Computed values

## hydroxylated (101) face of α-cristobalite SiO2 with 4.9 OH nm⁻² present as single silanols, band of the O-H stretch of OH bonded to Si (one mode per cell) at the reacting site before the step O-MoOCl3* + H → O-MoOCl2* + HCl (earlier: MoOCl4 binds at O-H and loses Cl as HCl), 1.6 nm² surface cell
rev-vdW-DF2 results
remark: not checked against measurements
I_IR per cell (E ⊥ surface): 9.2 km/mol

## β-Si3N4(0001) with 6.0 NH2 and 6.0 NH per nm², band of the Si-N stretch of NH2 bonded to Si (2 modes per cell) at the reacting site after the step N-H* + SiPh(OMe)3 → N-SiPh(OMe)2* + MeOH, 1.5 nm² cell
r²SCAN+rVV10 results
remark: not checked against measurements; the product may have lower forms
I_IR per cell (E ⊥ surface): 26 km/mol